Formula	Space group	Case	Theory	Remark	Result
reaction Me-amd* + O* → CH3NC(CH3)NCH2* + OH* on Ru(0001)	-	Me-amd: N,N'-dimethylacetamidinate	harmonic transition-state theory on optB88-vdW//rev-vdW-DF2	the same calculation in rev-vdW-DF2 missed its lab check on barriers	lg(kf/s⁻¹) at 200 °C, site-normalised, unit coverages -0.6; lg(kf/s⁻¹) at 300 °C, site-normalised, unit coverages 1.8; lg(kf/s⁻¹) at 400 °C, site-normalised, unit coverages 3.5; 300 °C reverse rate constant per site at unit coverages, log10(k/s⁻¹) 4.2
gaseous CF3OCHF2	-	name: difluoromethyl trifluoromethyl ether	ωB97M-V//ωB97X-D3(BJ)	not checked against measurements; unsure, as CCSD(T) disagrees; spin-contaminated	vertical electron detachment energy of the weakly bound anionic fragment complex 5.29 eV
tetragonal barium metatitanate	P4mm, no. 99	Ru interstitial	r2SCAN with HSE06 band edges	the perfect host is probably unstable at 0 K; a lower state may be missing; less sure for a partly filled d or f shell; a charge may not be stable; the host's gap is unsure	transition level ε(3+/2+) measured from the VBM 1.98 eV; transition level ε(3+/2+) measured down from the CBM 1.32 eV; transition level ε(2+/+) measured from the VBM 2.00 eV; transition level ε(2+/+) measured down from the CBM 1.31 eV
sapphire (aluminum(III) oxide)	-	pair made of a substitutional N impurity at the O site and a substitutional N impurity at the O site, charge 0, C1 symmetry, local vibrational mode: the only one, shared by the defect's N and N	HSE06 at r2SCAN's lattice	its lab check passed, but had no case like this; may lie within the host's longitudinal optical band	harmonic frequency 910 cm^-1
2-atom Mo cluster on the unpassivated (001) surface of β-Mo2N-type tetragonal W2N	-	most favorable adsorption geometry found, cluster unreacted with the surface	DFT-PBEsol	the same calculation in r2SCAN+rVV10 missed its lab check; rests on an intact structure that is metastable against reacting with the surface; the surface is metastable, as it has a lower form	energy gain per atom on clustering of isolated adatoms (positive if clustering is favourable) 0.20 eV; detachment energy of one atom to an isolated adatom 0.40 eV; ΔE per atom relative to bulk metal 1.67 eV; cluster binding energy per atom with respect to atoms in vacuum (> 0 if bound) 5.45 eV
In-Ga-O in the amorphous phase (In:Ga at. ratio 2:1)	-	In atom (neighbours O at 2.05, 2.08, 2.15, 2.17 and 2.25 Å; nearest metal Ga at 3.01 Å; 2.56 Å from the defect) at interstitial H (charge +1; as a hydroxyl; nearest metals In at 2.5 Å, In at 2.6 Å, Ga at 2.6 Å, In at 2.6 Å and In at 2.7 Å)	DFT-r2SCAN	not checked against measurements; a learned potential made the glass; without the cell's charged background, about 0.2 eV higher per unit of positive charge; with the core hole its sign may differ	In 1s BE shift (initial state only) vs. mean In BE of the defect-free film 0.34 eV; initial-state In 1s core-level binding energy shift relative to the same atom in the defect-free structure 0.40 eV
amorphous In2O3	-	In atom (bonded to 6 O at 2.13 to 2.42 Å), defect-free, quenched sample 3	LAK on r2SCAN geometries	such values missed their lab check, which had only other elements; a learned potential made the glass	C_Q(¹¹⁵In) 134 MHz
amorphous Si36O75H6 cell representing SiO2 with one OH per six silicon atoms	-	reaction Si-OH + NH3 → Si-NH2 + H2O of one molecule with one Si-OH bond, single reaction site chosen for low E_product, 1.62 Å bond, first shell of attacked Si: 4 O, of leaving O: 1 H and 1 Si, θ(Si–O–H) = 114°	r2SCAN+rVV10	not checked against measurements; the glass is a bond-switching model; other bonds change too	encounter complex energy relative to the infinitely separated molecule and glass -0.55 eV